Ag4Cu8AuP3S16 in P1 was studied in r2SCAN, where its magnetic moment per atom equals 0.00 μ_B/atom. Within HSEsol, RbAg₃Cu₄Al₈Te₁₆ in #82 is found to have a magnetic moment per atom of 0.00 μ_B/atom. Within r2SCAN+rVV10, CuC₆O₂NH₄ in #43 is found to have a density of 2.13 g/cm3, an energy relative to competing phases of 247 meV/atom and a cohesive energy of 5.26 eV atom⁻¹. Within r2SCAN, Sc₃As₂S in #164 is found to have a magnetic moment per atom of 0.00 μ_B/atom.